DFT results

formula, space group, system, functional, remark, ΔE_sub [eV]
sylvanite (AgAuTe4), -, "S on the Te site (S(Te)) (3-fold site), 1 in 16", LDA, doubtful: it includes the strain energy of another functional's geometry, 0.14
MoSiAs, "P4/nmm, #129", "Al on the Si site (Al(Si)), 1 in 8", PW91, doubtful: it includes the strain energy of another functional's geometry, -0.27
copper niobium selenide (Cu3NbSe4), "P-42m, #111", "Ta on the Nb site (Ta(Nb)), under -3% of biaxial strain in the (001) plane (on the ordered crystal's own axes), 1 in 4", LDA, doubtful: it includes the strain energy of another functional's geometry, 0.10
SbNbS4, "P-6m2, #187", "Br on the S site (Br(S)) (next to 3 Sb), 1 in 16", MACE-MPA-0 (machine-learned potential), doubtful: it includes the strain energy of another functional's geometry, -1.03
silver tetrafluoroaurate (AgAuF4), "Fmmm, #69", "K on the Ag site (K(Ag)), 1 in 4", AM05, doubtful: it includes the strain energy of another functional's geometry, -4.18
AlGaPSb, "R3m, #160", "O on the P site (O(P)), 1 in 7", MACE-MPA-0 (machine-learned potential), -, -1.73
LaYAl2O6, R32, "Hf substituting for La, 1 in 4", PBE, -, 3.99
Y2ScAlN4, R-3m, "O substituting for N (next to 3 Al and 3 Y), 1 in 16", PBE, doubtful: it includes the strain energy of another functional's geometry, -2.76
ordered GaSe0.75S0.25, "P3m1, #156", "Hg on the Ga site (Hg(Ga)) (site 1 of 4), 1 in 16", PET-OMat-S+D3(BJ) (machine-learned potential), -, 1.25
ordered Al1.5Ga0.5O3, "R3, #146", "Zr on the Ga site (Zr(Ga)), 1 in 4", PET-OMat-S (machine-learned potential), -, -2.28
zinc-blende ZnSe, "F-43m, #216", "Al on the Zn site (Al(Zn)), 1 in 16", MACE-MPA-0 (machine-learned potential), -, 0.16
pyrite-type CdS2, Pa-3, "Sb substituting for S, 1 in 16", r2SCAN, -, 1.52
ZnSiCS, "R3m, #160", "As on the C site (As(C)), 1 in 7", PBE, -, -1.39
AlBAs2, "R3m, #160", "Si on the As site (Si(As)) (next to 1 B), 1 in 14", SCAN, doubtful: it includes the strain energy of another functional's geometry, 1.62
6R-calcium disilicide, "R-3m, #166", "Sr on the Ca site (Sr(Ca)), 1 in 8", r2SCAN, -, 0.14
PdPt3Si2, "C222, #21", "Au on the Pd site (Au(Pd)), 1 in 4", PBEsol, doubtful: it includes the strain energy of another functional's geometry, 1.31